DFT results

formula  space group  theory  density of states at the Fermi level [per eV per atom]
Ni5Si3  C2/c  DFT-r2SCAN  0.49
Ta3Nb3Sb2  Pmm2  DFT-r2SCAN  0.31
AgAu4In  C2/m  DFT-r2SCAN  0.29
Hg3Tl6Se2S  C2/m  r2SCAN+rVV10  0.044
Pd3Sc2Si4  Cmce  DFT-r2SCAN  0.42
As2La4N2Se  C2/m  r2SCAN+rVV10  0.042
V2Pd8Cu  Immm  DFT-r2SCAN  0.52
Ag2LaO6Te  P2_1/c  DFT-r2SCAN  0.21
CaRu4Y5  P4/mmm  DFT-r2SCAN  0.56
VPt6Sb  P4/mmm  DFT-r2SCAN  0.68
Y6NiPd  Pmc21  DFT-r2SCAN  0.82
MgScZr6  Amm2  DFT-r2SCAN  0.91